First-principles data

SrAc2S2H4 (I4/mmm)
functional: PBEsol+D3(BJ)+SOC
formation energy per atom: -1.25 eV/atom

SrZnF5 (C2/c)
functional: HSE
formation energy per atom: -2.61 eV/atom

Ag6Si (C2/m)
functional: SG4
formation energy per atom: 0.04 eV/atom

RbAlS2 (C2/c)
functional: GGA-PBEsol
formation energy per atom: -1.31 eV/atom

α-Ga2O3 (R-3c)
functional: GGA-PBEsol
formation energy per atom: -1.96 eV/atom
measured: Ga2O3 (C2/m): formation enthalpy = -1080 kJ/mol (298 K)

Hf4Sb3AsBi4 (I4mm)
functional: r²SCAN
formation energy per atom: -0.19 eV/atom

Tl2HSBr (P4mm)
functional: PET-OMat-S (machine-learned potential)
formation energy per atom: -0.53 eV/atom

Zr2MoCu (P4/mmm)
functional: MACE-MPA-0 (machine-learned potential)
formation energy per atom: -0.11 eV/atom

Ba2Pd3P (Pmm2)
functional: PET-OMat-S (machine-learned potential)
formation energy per atom: -0.70 eV/atom

LaMoNAs (P4/nmm)
functional: r²SCAN
formation energy per atom: -0.79 eV/atom

Ti2CuAl3 (Cmmm)
functional: PET-OMat-S (machine-learned potential)
formation energy per atom: -0.38 eV/atom

Y2BC3 (Imm2)
functional: vdW-DF-cx
remark: doubtful: it includes the strain energy of another functional's geometry
formation energy per atom: 0.00 eV/atom